HfNbCN (space group P3m1) / DFT (PBEsol) / DOS near EF (about ±0.2 eV): 0.653 states/eV per atom / ⟨vF⟩: 3.039 10⁵ m/s
TiTaCu6 (space group Pmm2), +3.6% shear strain between [100] and [001] / revTPSS / DOS near EF (about ±0.2 eV): 0.481 states/eV per atom
orthorhombic Ba₂CdGeO₅ (space group Pmm2, No. 25), under 3 GPa pressure / DFT (r2SCAN) / DOS near EF (about ±0.2 eV): 0.149 states/eV per atom
orthorhombic MnNiSSe (space group Pmc2₁, No. 26), ε_[100] = +1%, uniaxial / RPBE / DOS near EF (about ±0.2 eV): 0.396 states/eV per atom / spin polarization near EF: 84.71 % / largest local spin magnetic moment μ_spin: 3.377 μB